Calculated properties

crystal, symmetry, case, measured, theory, remark, result
alpha-CsCl, -, -, "electronic permittivity 2.6 (CsCl type, infrared reflectivity oscillator fit)", DFT-LDA, -, ⟨ε∞⟩ 3.170
tetragonal H2 K1 Na1, P4/mmm, applied [110]–[001] shear of +4.5%, -, DFT-LDA, -, ⟨ε∞⟩ 3.242; mean long-wavelength refractive index 1.801
tetragonal S2 Se2 Te1 Zn5, I-4m2, [001] axis strained uniaxially by +1%, -, GGA-PBEsol, doubtful, ⟨ε∞⟩ 7.427; mean long-wavelength refractive index 2.725
MgGeN2, R-3m, -1% biaxial strain in the (0001) plane, -, GGA-PBE, -, ⟨ε∞⟩ 5.995; mean long-wavelength refractive index 2.449; optical anisotropy Δn (ne − no) -0.176